| crystal | symmetry | case | functional | remark | result |
|---|---|---|---|---|---|
| disilicon dinitride oxide | Cmc2_1 | (100) slab | r2SCAN | - | surface energy 2.7 J/m² |
| BiSbTe3 | R3m | neutral Te vacancy, Te-rich | r²SCAN+rVV10 | - | defect formation energy 1.6 eV |
| PbZn16Si7O40 | Cm | - | r2SCAN | - | bulk modulus 95 GPa |
| NiIrSi | Pnma | - | r2SCAN | - | calculated band gap 0.0 eV |
| Li2BaGa3 | Cmcm | (110) slab | r2SCAN | - | adsorption energy of whole NH3 in r2SCAN -0.53 eV |
| C5N4 | R3c | - | r²SCAN+rVV10 | - | density 1.55 g/cm³; energy above competing phases 760 meV/atom; cohesive energy 5.68 eV/atom |
| InAsTe3 | Cm | (001) slab, slab: large | the study of adsorption in HSE06 (starting from r²SCAN's structures) | on one of two sides that nearly tie; at this coverage | adsorption energy of H by HSE06 -0.21 eV |
| sodium stannate | C2/m | - | HSE06 | - | volume 12 Å³ per atom |
| CaVSiO5 | P2_1/c | - | HSE06 | - | volume 11 Å³ per atom |
| YSc2Rh | Pnma | - | r2SCAN | - | volume 23 Å³ per atom |
| SrLa4Si3O13 | P-3 | (10-10) slab | r2SCAN | - | ionization potential 6.9 eV |
| Fe2Co3Ge | Immm | (001) surface, slab: large | BEEF-vdW, on RPBE's structures | - | adsorption energy of O by BEEF-vdW -0.15 eV |
| PbO2 | Pnma | interstitial C | r2SCAN | - | binding energy of one added C atom 2.92 eV; volume that one added C atom takes up 41.6 Å³; change of the cell's net moment with one C atom added 0.00 μB |
| SrGeTeO6 | P312 | neutral O vacancy | HSE06 | - | change of the net moment by a vacancy 0.00 μB |
| Pd2MnIn | Fm-3m | (110) slab | RPBE | - | adsorption energy of H by RPBE -0.21 eV |
| Cu2Ga2Te3S | C2 | - | r²SCAN+rVV10 | - | net moment 0.0 μB per atom |